First-principles data

| Crystal | Symmetry | System | Method | Result |
|---|---|---|---|---|
| Ag8Ge4TeSe4S7 | P1 | - | r2SCANh | calculated energy gap 1.34 eV |
| Sc5Te8 | C2/m | - | r2SCAN+rVV10 | crystallographic density Dx 5.28 g/cc; formation energy ΔEcp relative to the most competing phases 29 meV/atom; cohesive energy (E_coh) 4.52 eV/atom; DOS at the Fermi level 0.28 per eV per atom |
| calcium metagermanate (CaGeO3) | C2/c | (10-1) slab | r2SCAN | ionization energy 7.20 eV |
| Ba4HfO6 | R-3c | temperature: 300, carriers: electrons, doping: 19 | r2SCAN's bands with HSE06's correction to the gap (with spin-orbit coupling) | calculated E_gap with SO coupling 4.51 eV |
| Nb2N3 | Pnma | - | r2SCAN, with faces that a learned potential relaxed and DFT didn't | 5 nm particle formation energy from slabs optimized with a machine learning potential rather than DFT -0.948 eV/atom |
| CdZnSi2As4 | I-4 | - | an optimally tuned hybrid with spin-orbit coupling | calculated energy gap 1.66 eV |
| Y36TaW5O72 | P-1 | - | r2SCAN | volume per atom 13.5 Å³ per atom |
| RaMg2Pt | Cmcm | - | r2SCAN+rVV10 | crystallographic density Dx 7.05 g/cc; formation energy ΔEcp relative to the most competing phases 16 meV/atom; cohesive energy (E_coh) 3.39 eV/atom; DOS at the Fermi level 0.51 per eV per atom |
| (110)-oriented AlSiCN surface | Pmn21 | - | r2SCAN | specific surface energy 2.47 J/m^2 |
| V4GaC3 | P63/mmc | - | r2SCAN | magnetic moment 0.00 μB/atom |
| (100)-oriented titanite-type CaAlSiO4F surface | - | - | r2SCAN | ionization energy 6.83 eV |
| NaSrP | P-62m | - | r2SCAN | E_form -0.99 eV/atom |